Computed values

crystal & system & functional & remark & principal ¹³⁹La hyperfine value (smallest in size) [MHz] & principal ¹³⁹La hyperfine value (middle in size) [MHz] & principal ¹³⁹La hyperfine value (largest in size) [MHz] \\
\hline
A-type lanthana & (Vac$_{\mathrm{O}}$ + Vac$_{\mathrm{O}}$) complex, charge -2, spin 1, on the O site with 6 La at a mean 2.73 Å and the O site with 4 La at a mean 2.39 Å, about Cs symmetry, nucleus: La with 6 O at 2.35 to 2.77 Å, 3.74 Å from the atom with the most spin & HSE & hardly checked against measurements for such a metal; the orbital term is left out, and may be large; the isotropic part lacks core polarization & 51.5 & 52.8 & 75.5 \\